DFT results

amorphous In-Ga-Zn oxide (In:Ga:Zn = 1:1:4), Zn atom (bonded to 4 O; 3.44 Å from the defect) at an O vacancy with one H 3.8 Å away (charge -1; as H on metal; the missing O was bonded to 1 In, 1 Ga and 2 Zn; the metals nearest to the vacant site are Zn at 1.6 Å, In at 1.6 Å, Zn at 2.1 Å, Zn at 2.4 Å and Ga at 2.9 Å); r2SCAN meta-GGA (remark: such values missed their lab check; a learned potential made the glass; it may ionize in a larger cell; metals trap two of the electrons, and in HSE06 such forms are almost never as stable as charge +1; the sign means little, as η is near 1); quadrupole coupling C_Q of ⁶⁷Zn -23.3 MHz; field-gradient asymmetry η 0.90
bare (110)-oriented tantalum surface, ordered monolayer of the amine C4H11N (R-NH2 → RNH2*, R = butyl), 1-molecule cell, 4.35 molecules/nm²; optB88-vdW on rev-vdW-DF2 geometries (remark: this kind of calculation missed its lab check; such changes were mostly too negative; noisy by about 0.05 eV); change in work function on coating -2.77 eV